## Na1 Pr1 Te2 (space group Fd-3m, no. 227), Te vacancy, under the most favorable growth conditions for the defect
r2SCAN+rVV10 with HSE06 band edges results
remark: further charges may be stable
formation energy in the +2 charge state with the Fermi level at the valence band maximum: -0.98 eV
formation energy in the +1 charge state with the Fermi level at the valence band maximum: 0.14 eV